BeZnTe2 (Pmn21), F replacing Te, 2a site (0, 0.39, 0.27), most favorable growth conditions for the defect by r2SCAN+rVV10 with HSE06 band edges => ΔE_f(q = +1) with the Fermi energy at the VBM 1.67 eV, ΔE_f(q = 0) with the Fermi energy at the VBM 3.27 eV, ΔE_f(q = -1) with the Fermi energy at the VBM 4.13 eV
K2SnN6H12 (R-3), H monovacancy, 18f position, fractional coordinates 0.04, 0.76, 0.3, with the compound's decomposition products as reservoirs by r2SCAN with HSE06 band edges => defect formation energy at mid-gap 1.91 eV